We ran rev-vdW-DF2 on a (112̄0)-oriented surface of trigonal TlCdSbBr₆ (P312) (7.1 Å film) (remark: doubtful: it includes the strain energy of another functional's geometry) and found that its E_surf is 0.17 J/m2.

We ran PBEsol on the (110) surface of MgInSnBi (P4mm) (7.3 Å film) and found that its E_surf is 0.46 J/m2.

We ran HSE06 on a (100)-oriented surface of tetragonal SrNi₂Ga₂ (P4/nmm) (8.4 Å film) (remark: doubtful: it includes the strain energy of another functional's geometry) and found that its E_surf is 1.00 J/m2.

When the (100) surface of HfNiGe2 (Pmn21) (5.8 Å film) is calculated with PBEsol, the E_surf is 1.46 J/m2.

When a (110)-oriented surface of tetragonal Ti₄IrCu (P4/mmm) (8.5 Å film) is calculated with HSE06 (remark: doubtful: it includes the strain energy of another functional's geometry), the E_surf is 2.26 J/m2.

We ran r2SCAN on a (100)-oriented surface of orthorhombic BaSrSi (Pnma) (12.6 Å film) and found that its E_surf is 0.54 J/m2.

We ran CHGNet 0.3.0 (machine-learned potential) on a (010)-oriented surface of orthorhombic K₂Ni₃S₄ (Fddd) (9.9 Å film) and found that its E_surf is 0.41 J/m2.

When the (001) surface of HfS2 (Fd-3m) (7.7 Å film) is calculated with PET-MAD-S 1.6 (machine-learned potential), the E_surf is 0.65 J/m2.

When a (100)-oriented surface of orthorhombic Ga₃NPSb (Imm2) (5.5 Å film) is calculated with r2SCAN, the E_surf is 0.65 J/m2.

We ran r2SCAN on a (100)-oriented surface of orthorhombic CdHg₂Se₂Te (Cmc2₁) (6.6 Å film) and found that its E_surf is 0.16 J/m2.

When a (110)-oriented surface of tetragonal Ta₂Nb₂Ru (I4/mmm) (9.0 Å film) is calculated with HSE06 (remark: doubtful: it includes the strain energy of another functional's geometry), the E_surf is 2.71 J/m2.

When a (112̄0)-oriented surface of trigonal SrMgZn₂Ge₂ (P3̄m1) (10.7 Å film) is calculated with HSE12s (remark: doubtful: it includes the strain energy of another functional's geometry), the E_surf is 0.65 J/m2.

When a (010)-oriented surface of orthorhombic Ca₃Mg₂In₃ (Immm) (12.3 Å film) is calculated with PBEsol, the E_surf is 0.68 J/m2.

When a (100)-oriented surface of tetragonal La₂Sc₂BiSb (I4mm) (4.5 Å film) is calculated with SevenNet-0 (machine-learned potential), the E_surf is 0.71 J/m2.

When a (001)-oriented surface of tetragonal Sr₂IrN₂ (I4/mmm) (12.4 Å film) is calculated with PBEsol, the E_surf is 0.74 J/m2.

When a (100)-oriented surface of orthorhombic MoCo₃ (Pmmn) (8.0 Å film) is calculated with SevenNet-0 (machine-learned potential), the E_surf is 2.41 J/m2.